Calculated properties

Compound  Space group  Case  Method  Remark  Highest Γ-point phonon frequency [cm-1]
Cd3ZnS3Te  P3m1, no. 156  -1.5% biaxial strain in the (0001) plane  Stillinger-Weber (force field)  without LO-TO splitting  441
LiSnAs  P3m1, no. 156  -  rev-vdW-DF2  without LO-TO splitting  233
B11 TiAu  P4/nmm, no. 129  +0.8% uniaxial strain along [001]  HISS  without LO-TO splitting  323
In2AlGaP2Sb2  Cm  -2.4% biaxial strain in the (010) plane  HSE06  without LO-TO splitting  375
ordered Cs1.5Li1.5P  R-3m, no. 166  on the lattice of Cs3Li3As2  MACE-MPA-0 (machine-learned potential)  without LO-TO splitting  458
Ti3Bi  Pm-3n, no. 223  -  PET-OMAD-S (machine-learned potential)  without LO-TO splitting  277
ordered InSe0.75S0.25  R3m, no. 160  -0.5% uniaxial strain along [11-20]  MACE-MPA-0+D3(BJ) (machine-learned potential)  without LO-TO splitting  268
MgCdInBi  Pmmm  -1.6% uniaxial strain along [001]  PBEsol  without LO-TO splitting  174